Computed values

We ran PBE+D3(BJ) on the (0001) surface of alpha-Ga2O3 (R-3c) (film thickness 4.5 Å) and found that its ionization potential (IP) is 6.25 eV.